DFT results

gaseous CuCp(NH3), name: ammine(cyclopentadienyl)copper / ωB97M-V//ωB97X-D3(BJ) / energy change of the cation on relaxation from the neutral geometry: -0.10 eV
the reaction Ni(acac)2* + H* → Ni(acac)* + Hacac* on Ni/Si-terminated NiSi(111), Hacac: acetylacetone (enol), acac: acetylacetonate / harmonic transition-state theory on optB88-vdW//rev-vdW-DF2 (remark: the same calculation in rev-vdW-DF2 missed its lab check on barriers; an adsorbed state has a lower form, perhaps behind a barrier; only an estimate, as no saddle converged) / log10 of the site-normalized forward rate constant in s⁻¹ at unit coverages, 200 °C: 2.7 / log10 of the site-normalized forward rate constant in s⁻¹ at unit coverages, 300 °C: 4.3 / log10 of the site-normalized forward rate constant in s⁻¹ at unit coverages, 400 °C: 5.5
gaseous NbH(CH3)3Cl / ωB97X-D3(BJ) / dipole moment: 1.28 D
CH3C(O)2CHC(CH3)O* → CH3C(CH)O* + CH3C(O)O* on Co(0001) / harmonic transition-state theory on r²SCAN+rVV10//rev-vdW-DF2 (remark: the same calculation in rev-vdW-DF2 missed its lab check on barriers) / decadic logarithm of the forward rate coefficient in s⁻¹ at 200 °C: 7.4 / decadic logarithm of the forward rate coefficient in s⁻¹ at 300 °C: 8.5 / decadic logarithm of the forward rate coefficient in s⁻¹ at 400 °C: 9.2 / log₁₀(k_−1/s⁻¹), reverse step, per site with θ = 1 for each reacting adsorbate, T = 300 °C: 4.0
PdSbTe in P213, r2SCAN structure / r2SCAN / ρλ at constant λ: 20.4 ×10⁻¹⁶ Ω m²
amorphous InGaZnO4, O atom (bonded to 2 In and 2 Ga; 3.22 Å from the defect) at interstitial H (charge -1; as H on metal; nearest metals Ga at 1.6 Å, In at 2.5 Å, In at 2.8 Å, In at 3.1 Å and Ga at 3.2 Å) / r2SCAN (remark: not checked against measurements; a learned potential made the glass; usually not the lowest form at this charge; without the cell's charged background, about 0.2 eV higher per unit of positive charge; with the core hole its sign may differ) / initial-state O 1s binding energy relative to the average for oxygen in the defect-free film: -0.20 eV / defect-induced initial-state shift in the O 1s binding energy of the same atom: -0.03 eV
non-crystalline In–Ga–Zn oxide with [In]:[Ga]:[Zn] = 4:2:3, In atom (with a share of the trapped electrons; neighbours O at 2.13, 2.17 and 2.25 Å; nearest metal In at 2.95 Å; 1.88 Å from the defect) at an O vacancy holding one H (charge -1; as H on metal; the missing O was bonded to 3 In and 1 Zn; nearest metals In at 1.9 Å, In at 2.2 Å, In at 2.2 Å, In at 2.4 Å and Zn at 2.9 Å) / LAK ΔSCF on r²SCAN geometries (remark: not checked against measurements; a learned potential made the glass; it may ionize in a larger cell; metals trap two of the electrons, and in HSE06 such forms are almost never as stable as charge +1; without the cell's charged background, about 0.2 eV higher per unit of positive charge) / In 3d chemical shift in binding energy, referenced to the average of all In sites in the defect-free film: -0.51 eV
the reaction CH3CHO* + O* → CH2CHO* + OH* on Ru(0001) / harmonic transition-state theory on rev-vdW-DF2 (remark: this method missed its lab check on barriers) / log10 of the site-normalized forward rate constant in s⁻¹ at unit coverages, 200 °C: 1.8 / log10 of the site-normalized forward rate constant in s⁻¹ at unit coverages, 300 °C: 3.8 / log10 of the site-normalized forward rate constant in s⁻¹ at unit coverages, 400 °C: 5.2 / log₁₀(k_−1/s⁻¹), reverse step, per site with θ = 1 for each reacting adsorbate, T = 300 °C: 5.4
elementary step Si2H6_ad → 2 SiH3_ad on Si-terminated NbSi2(10-12) / RPBE//rev-vdW-DF2 (remark: not checked against measurements) / reaction energy relative to isolated adsorbed species, without coadsorbate interactions: -0.79 eV
(001) face of bare monoclinic HfO2, ordered monolayer of the sulfonic acid C8H18O3S (R-SO3H → RSO3* + H*, R = octyl, H* on a surface anion), coverage 3.79 molecules nm⁻², 1 per surface cell / optB88-vdW on rev-vdW-DF2 geometries (remark: not checked against measurements) / average reaction energy per adsorbate (uncoated surface and gas as reference, negative = favourable): -3.85 eV
loss of one O atom from adsorbed COOH to the W(110) surface, leaving COH* and O* / rev-vdW-DF2 (remark: this method missed its lab check) / intrinsic activation energy of the surface step, from the adsorbed reactant: 0.23 eV
SrSnO3 perovskite, coherent (001) layer, biaxial misfit strain um = +3%, Pnma phase / r²SCAN+rVV10 (remark: not checked against measurements) / mean distance between strontium and its coordinating neighbours: 2.704 Å / shortest bond distance involving strontium: 2.537 Å / effective CN of Sr atoms: 8.3 / largest deviation of Sr from its ideal lattice site: 0.15 Å / mean distance between tin and its coordinating neighbours: 2.079 Å / shortest bond distance involving tin: 2.029 Å